Simulation summary

Compound	Symmetry	System	Functional	Remark	Result
*CH$_3$CH$_2$CHCH$_2$ → *CH$_3$CHCHCH$_2$ + *H over Rh(111)	-	-	harmonic transition-state theory on optB88-vdW//rev-vdW-DF2	the same calculation in rev-vdW-DF2 missed its lab check on barriers	log10 k$_f$(200 °C) in s⁻¹ 10.1; log10 k$_f$(300 °C) in s⁻¹ 10.6; log10 k$_f$(400 °C) in s⁻¹ 10.9; log10 of the site-normalized backward rate constant in s⁻¹ at unit coverages, 300 °C 5.9; log10 of the reactive sticking probability at 300 °C 0.0
M-phase (P21/c) Hf$_{0.5}$Zr$_{0.5}$O$_2$ (010) film with 6 layers of metal ions and vacuum on both sides	-	alternating Hf and Zr planes, 2 O adsorbed as peroxide on each surface per 27 Å² cell	HSE06 on r²SCAN+rVV10 geometries	not checked against measurements	surface energy γ (mean of both faces, relative to the crystal and free O2 at 0 K) 1.63 J/m2; relative energy (references: bulk monoclinic P21/c and free O$_2$, 0 K) 451.1 meV per cation; chemisorption energy per O from O$_2$ as a peroxo species on the bare film (negative when favoured) 0.230 eV; magnitude of the vacuum potential step across the slab 0.02 eV; ionisation energy change ΔIE from the bare film (bulk band-edge reference, two-face average) 0.06 eV
polar Pca2₁ phase of ZrO$_2$ with 6.25 cat.% Y and 6.25 cat.% Nb	-	unstressed, disorder represented by a single Zr$_{28}$Y$_2$Nb$_2$O$_{64}$ quasirandom cell	r2SCAN	-	mean static dielectric constant at fixed strain 27.0; static relative permittivity ε$_r$ along the long axis a at constant strain 22.5; low-frequency dielectric constant along [010], clamped cell 29.3; static relative permittivity ε$_r$ along the polar c-axis at constant strain 29.1
Al(CH$_3$CH(CH$_2$)CH$_3$)3 → Al(CH$_3$CH(CH$_2$)CH$_3$)2 + CH$_3$CH(CH$_2$)CH$_3$ (all species adsorbed, Al$_3$Sc(111), Al/Sc termination)	-	-	harmonic transition-state theory on RPBE//rev-vdW-DF2	-	log10 of the site-normalized backward rate constant in s⁻¹ at unit coverages, 300 °C 4.2; log10 of the reactive sticking probability at 300 °C -13.6
an O vacancy near the interface of amorphous HfO2 on amorphous In2O3	-	1.0 Å into the amorphous HfO2 from interface 1, total charge 0, reaction: the O vacancy + H2 → 2 H on its cations	r²SCAN+rVV10	one path at one site in one model; an end point may not be fully relaxed; may include a change elsewhere in the stack; more than one step, with one saddle converged; not checked against measurements	energy of the transition state with respect to the neutral site plus free H$_2$ 1.10 eV
cubic Cu	Fm$\bar{3}$m	under equibiaxial tensile strain in the (110) plane, relaxed along the normal	r2SCAN	-	ε$_{zz}$ at ε$_{xx}$ = ε$_{yy}$ = 0.8% -0.6 %; ε$_{zz}$ at ε$_{xx}$ = ε$_{yy}$ = 2% -1.5 %; ε$_{zz}$ at ε$_{xx}$ = ε$_{yy}$ = 4% -2.6 %; ε$_{zz}$ at ε$_{xx}$ = ε$_{yy}$ = 6% -3.5 %
Si(100)-2×1 fully covered by Cl-Si-Si-Cl dimers	-	one impact of a neutral 35 eV Ar atom, incident along the normal, on a line that passes 1.91 Å from Si 1.2 Å below the top and 0.14 Å from Si 2.5 Å below the top, slab at 0 K	r²SCAN molecular dynamics	one trajectory, not a mean	minimum over time of the distance from the projectile to the nearest Cl atom 2.62 angstrom; minimum over time of the distance from the projectile to the nearest Si atom 1.49 angstrom; largest recoil energy imparted to any one silicon atom of the target 21.81 eV; largest recoil energy imparted to any one chlorine atom of the target 0.13 eV
low-density non-crystalline InGaZnO$_4$ (mass density 5.24 g/cm³)	-	O atom (bonded to 1 In and 2 Ga; 3.68 Å from the defect) at interstitial H (charge -1; as H on metal; nearest metals Ga at 1.6 Å, Ga at 1.8 Å, Ga at 2.6 Å, Zn at 2.7 Å and Zn at 3.4 Å)	r2SCAN	not checked against measurements; a learned potential made the glass; usually not the lowest form at this charge; without the cell's charged background, about 0.2 eV higher per unit of positive charge; with the core hole its sign may differ	initial-state O 1s binding energy relative to the average for oxygen in the defect-free film -0.13 eV; O 1s binding energy shift in the initial-state approximation, relative to the same atom without the defect -0.21 eV
orthorhombic HfNiGe	Pnma	r2SCAN-optimized geometry with lattice parameters b < a < c	r²SCAN + Boltzmann transport with a constant mean free path	not checked against measurements	transverse ordinary magnetoresistance Δρ/ρ$_0$ (three-axis mean, B × mean free path = 100 T·nm) 3.7 %; transverse ordinary magnetoresistance Δρ/ρ$_0$ (three-axis mean, B × mean free path = 1000 T·nm) 120 %; orbital LMR at B × MFP = 100 T nm (mean of three axes) 0.83 %; orbital LMR at B × MFP = 1000 T nm (mean of three axes) 12 %
vacuum-separated ZrO$_2$ (100) slab containing 6 cation planes and constructed from the non-centrosymmetric orthorhombic structure (space group Pca2_1)	-	c is the polar axis, O adatoms bound as peroxide, 1 per 26 Å² on each surface	r²SCAN+rVV10	not checked against measurements; it may have no barrier to the lower form; only metastable	layer-resolved ECoN averaged over both slab faces, cation layer 1 from the surface 5.9; layer-resolved ECoN averaged over both slab faces, cation layer 2 from the surface 6.2; layer-resolved ECoN averaged over both slab faces, cation layer 3 from the surface 6.5
the reaction Al(CH3)2ClI* → Al(CH3)2Cl* + I* on Al-terminated θ-CuAl2(001)	-	-	r²SCAN+rVV10//rev-vdW-DF2	this method puts whole depositions too far uphill	ΔE$_r$ (each adsorbed species calculated separately) -0.29 eV
hydroxylated (0001) surface of α-Al$_2$O$_3$ at a bridging OH coverage of 15.3 nm⁻²	-	band of the O-H stretch of weakly hydrogen-bonded OH bonded to two Al (the higher in wavenumber of 2 such; one mode per cell) at the reacting site after the step O-H* + SiMe2(NMe2)2 → O-SiMe2(NMe2)* + HNMe2, cell area 1.4 nm²	rev-vdW-DF2	not checked against measurements; the product may have lower forms	IR intensity per cell with the field normal to the surface 34 km/mol
Si2Cl6 adsorbed on TiN(111), with a full layer of O in the places of the next N	-	coverage 1.08 per nm², intact	r²SCAN+rVV10	an idealized termination	closest-contact distance between adsorbate Cl and surface Ti atoms not bonded to each other 3.84 angstrom; largest Δd(Si-Si) on adsorption 0.031 angstrom; largest-magnitude change in Si-Cl bond length on adsorption (signed) 0.002 angstrom
gas-phase reaction Al(dmap)I2 → Al(CH3N(CH2)CH2CH(CH3)O)I + HI	-	dmap: 1-dimethylamino-2-propoxide	transition-state theory on ωB97M-V//PBE0-D3(BJ) with Lindemann falloff	this method missed its lab check on main-group rates; the saddle lies below the separated products; a bond opens before this saddle, over an unknown barrier	upper bound on the rate constant as log10(k/s⁻¹), 300 °C, 100 Pa N$_2$ -12.3
amorphous SiO$_2$ film surface with an areal OH density of 4.1/nm²	-	tetrakis(tert-butoxo)hafnium adsorbed on a full inhibitor layer of acetic acid (bound by AcOH + OH* → C2H3O2* + H2O; 3.4 per nm²), less one molecule per cell,, 1.45 nm² supercell	transition-state theory on optB88-vdW//r²SCAN+rVV10	not checked against measurements; one patch of a glass that a learned potential made; the slab has a lower form; with estimated vibrations	molecular desorption activation energy from the local Arrhenius slope at 250 °C 1.42 eV; common logarithm of k$_{des}$ in s⁻¹ for the molecularly adsorbed species leaving intact at 150 °C 6.3; common logarithm of k$_{des}$ in s⁻¹ for the molecularly adsorbed species leaving intact at 250 °C 9.6; common logarithm of k$_{des}$ in s⁻¹ for the molecularly adsorbed species leaving intact at 350 °C 11.8
hexagonal GaN	-	gold interstitial, total spin moment of 0 μB in the +1 charge state and 1 μB in the 0 charge state, with a metastable structure in the +1 charge state	DD-r²SCAN	one vibration describes it poorly; such barriers missed their lab check, and real ones can be far lower	classical electron-capture energy barrier from the crossing of the configuration-coordinate curves, initial charge +1 0.09 eV
N vacancy near the interface, SiO$_2$ on Si$_3$N$_4$	-	a-Si$_3$N$_4$ side, 4.6 Å from interface 1, site with 3 Si nearest neighbors	HSE06	one site in one model; this method missed its lab check	E$_t$ − E$_v$ (0/-1), a-Si$_3$N$_4$ 3.05 eV; E$_{CBM}$(a-Si$_3$N$_4$) − ε(0/-1) 1.40 eV; E$_t$ − E$_v$ (0/-1), a-SiO$_2$ 5.46 eV; E$_{CBM}$(a-SiO$_2$) − ε(0/-1) 2.01 eV
polar orthorhombic (Pca21) ZrO2 with Sr on 3.12% of the cation sites and compensating vacancies on 1.56% of the O sites	-	(001) film at +1% biaxial strain, one quasi-random Zr31SrO63 cell, single domain, axis 1 the long one and 3 along the polarization as counted from fluorite	r2SCAN	not checked against measurements	piezoelectric stress coefficient e$_{33}$ -1.72 C/m²; piezoelectric stress coefficient e$_{31}$ -2.44 C/m²; piezoelectric stress coefficient e$_{32}$ -2.09 C/m²; piezoelectric stress coefficient e$_{15}$ -0.46 C/m²; piezoelectric stress coefficient e$_{24}$ 0.57 C/m²
Al3Zr	I4/mmm	W on Al's site, the 4c Al site, D023 structure	PBEsol	not checked against measurements	ΔE$_f$ relative to the most stable W site (Al-rich limit set by E$_f$ = 0 for a native defect) 2.48 eV; ΔE$_f$ relative to the most stable W site (Zr-rich limit set by E$_f$ = 0 for a native defect) 0.11 eV; formation energy relative to the most stable W site, at the midpoint of the chemical potential range 0.74 eV
amorphous WO3 with 4.1 OH per nm² (a model of tungsten's native oxide)	-	reaction EtOH → OEt* + H* (by O-H scission; EtOH = ethanol), 1.46 nm² cell	r²SCAN+rVV10	not checked against measurements; one patch of a glass that a learned potential made	reaction energy from the separated reactants to the adsorbed products -0.66 eV
monoclinic Al$_7$BN$_8$	Cm	tantalum incorporated on the boron sublattice, ordered alloy	r²SCAN with HSE06 band edges	-	highest stable charge q 2 e
beta-Si3N4	P63/m	Ge on N's site, on the N site with 3 Si neighbours at a mean 1.73 Å, net spin 0 μB at charge +3 and 1 μB at charge +2, in a metastable form at charge +3	r2SCAN	one charge is never the lowest (negative U); one charge would lose its carrier to a band; such values missed their lab check	relaxation energy in charge state +2, from the equilibrium geometry of charge state +3 1.70 eV
free pair of neutral indium and iridium atoms	-	head-on impact, CM-frame energies, lowest electronic state obtained	scalar-relativistic Hartree-Fock	not checked against measurements; lacks spin-orbit coupling, which matters here	internuclear separation at closest approach for E = 1 eV 2.191 angstrom; internuclear separation at closest approach for E = 3 eV 2.033 angstrom; internuclear separation at closest approach for E = 10 eV 1.799 angstrom; internuclear separation at closest approach for E = 30 eV 1.550 angstrom; internuclear separation at closest approach for E = 100 eV 1.257 angstrom
clean anatase-TiO$_2$(101) slab	-	surface Ti atom (bonded to 5 O, and to Br of the adsorbate; 0.5 Å below the adsorbate-free surface's top heavy atom) beside reacted HBr (split into Br (on Ti) and H (on O)), surface coverage 0.86 nm⁻²	r²SCAN on r²SCAN+rVV10 geometries	other products may be lower	Bader effective charge of titanium in the ground state 2.25 e; atoms-in-molecules (AIM) charge on Ti with the core vacancy present and its charge counted 2.02 e